Calculated properties

MoNiP₂ [P6₃/mmc, no. 194]
functional: r2SCAN
electron occupation of the 4d subshell per molybdenum atom: 5.4
centroid of the occupied Mo 4d PDOS (EF = 0): -3.59 eV
electron occupation of the 3d subshell per nickel atom: 8.8
centroid of the occupied Ni 3d PDOS (EF = 0): -3.15 eV
electron occupation of the 3p subshell per phosphorus atom: 3.6
centroid of the occupied P 3p PDOS (EF = 0): -4.99 eV

Mg₂CuGa₈ [P4/mmm, no. 123]
functional: r2SCAN
electron occupation of the 3d subshell per copper atom: 9.6
centroid of the occupied Cu 3d PDOS (EF = 0): -4.12 eV
electron occupation of the 4s subshell per gallium atom: 1.3
centroid of the occupied Ga 4s PDOS (EF = 0): -5.95 eV
electron occupation of the 4p subshell per gallium atom: 2.2
centroid of the occupied Ga 4p PDOS (EF = 0): -4.02 eV

RbBaNpO4 [I4mm]
functional: r2SCAN+U
electron occupation of the 4p subshell per rubidium atom: 5.9
occupied Rb 4p band centre relative to the VBM: -10.72 eV
electron occupation of the 5p subshell per barium atom: 5.9
occupied Ba 5p band centre relative to the VBM: -12.48 eV
electron occupation of the 6d subshell per neptunium atom: 1.6
occupied Np 6d band centre relative to the VBM: -3.86 eV

Y₈NiAu₂ [C2/m, no. 12]
functional: r2SCAN
electron occupation of the 4d subshell per yttrium atom: 2.1
centroid of the occupied Y 4d PDOS (EF = 0): -1.37 eV
electron occupation of the 3d subshell per nickel atom: 8.8
centroid of the occupied Ni 3d PDOS (EF = 0): -2.04 eV
electron occupation of the 5d subshell per gold atom: 9.5
centroid of the occupied Au 5d PDOS (EF = 0): -5.06 eV

Mn₂Fe₂NiIrAl₂ [P4̄m2, no. 115]
functional: r2SCAN
electron occupation of the 3d subshell per manganese atom: 5.7
centroid of the occupied Mn 3d PDOS (EF = 0): -2.55 eV
electron occupation of the 3d subshell per iron atom: 6.9
centroid of the occupied Fe 3d PDOS (EF = 0): -1.99 eV
electron occupation of the 3d subshell per nickel atom: 8.8
centroid of the occupied Ni 3d PDOS (EF = 0): -2.37 eV

Sr5Si3F [I4/mcm]
functional: r2SCAN
electron occupation of the 3p subshell per silicon atom: 4.0
centroid of the occupied Si 3p PDOS (EF = 0): -1.20 eV
electron occupation of the 2p subshell per fluorine atom: 5.8
centroid of the occupied F 2p PDOS (EF = 0): -6.97 eV

La₈NiGa₂ [C2/m, no. 12]
functional: r2SCAN
electron occupation of the 5d subshell per lanthanum atom: 2.3
centroid of the occupied La 5d PDOS (EF = 0): -1.32 eV
electron occupation of the 4f subshell per lanthanum atom: 0.1
centroid of the occupied La 4f PDOS (EF = 0): -0.97 eV
electron occupation of the 3d subshell per nickel atom: 8.8
centroid of the occupied Ni 3d PDOS (EF = 0): -1.94 eV

Ba₂HCl₂F [P4/nmm, no. 129]
functional: r2SCAN
electron occupation of the 2p subshell per fluorine atom: 5.8
occupied F 2p band centre relative to the VBM: -3.63 eV